PBE gives a N atom occupying an O lattice site (N<sub>O</sub>) (site 3 of 8) in silica (C2) (6.25% N) a total spin moment per cell of 1 μB.
PET-OMat-S (machine-learned potential) gives Re2WMoTe8 (Pm) (remark: doubtful: it includes the strain energy of another functional's geometry) a ΔH<sub>f</sub> of -0.08 eV atom⁻¹.
PBEsol gives SnGeSi2O8 (P-1) a ⟨ε<sub>∞</sub>⟩ of 3.982 and a n<sub>avg</sub> (long-wavelength limit, mean over directions) of 1.996.
PBE gives Hf<sub>2</sub>ZrS<sub>6</sub> (hafnium zirconium sulfide) (C2/m) (remark: doubtful: it includes the strain energy of another functional's geometry) a ΔH<sub>f</sub> of -1.58 eV atom⁻¹.